Within r2SCAN+U, Sr4Mn3O8Cl2 (space group No. 139) is found to have a mh* (ab plane) of 3.3 m₀. Within r2SCAN+rVV10, Na3LuBr6 (space group P-31c) is found to have a mh* (ab plane) of 6.5 m₀ and a hole effective mass along c of 2.8 m₀.